{"compound": "6H-carborundum", "space_group": "P6₃mc", "system": "started as P63mc (form 2)", "method": "DFT-PBEsol", "remark": "doubtful: it includes the strain energy of another functional's geometry", "relative energy E_rel (reference: R3m structure) [meV/atom]": -0.05}
{"compound": "SrTiO3", "space_group": "P4mm", "method": "DFT-PBEsol", "relative energy E_rel (reference: R3m structure) [meV/atom]": 0.02}
{"compound": "wurtzite zinc monosulfide", "space_group": "P6₃mc", "system": "started as wurtzite", "method": "DFT-r2SCAN", "relative energy E_rel (reference: R3m structure) [meV/atom]": 1.45}
{"compound": "LiNbO3", "space_group": "P4mm", "method": "MACE-MPA-0 (machine-learned potential)", "relative energy E_rel (reference: R3m structure) [meV/atom]": -31.20}
{"compound": "zinc-blende SnGe", "method": "DFT-r2SCAN", "remark": "doubtful: it includes the strain energy of another functional's geometry", "relative energy E_rel (reference: R3m structure) [meV/atom]": -76.64}